Computed values

Compound & Case & Method & Remark & Result \\
\hline
Al(Me-amd)(CH3)2 adsorption on the Al/Ni-terminated (110) surface of NiAl & Me-amd: N,N'-dimethylacetamidinate & rev-vdW-DF2 & - & Al-N bond length within the adsorbate 2.10 Å \\
Al(dmap)(CH3) adsorbed on Al-terminated θ-CuAl2(001) precovered with 10.9 O per nm² & 1.83 nm² cell, dmap: 1-dimethylamino-2-propoxide & rev-vdW-DF2 & the surface itself rearranges; the layer rearranges into a lower form than its reference & Al-N bond length within the adsorbate 2.27 Å; C-N bond length within the adsorbate 1.48 Å \\